{"compound": "Li₂Be₂CS", "space_group": "P4mm, #99", "method": "SevenNet-0 (machine-learned potential)", "volume per atom [Å3/atom]": 9.9}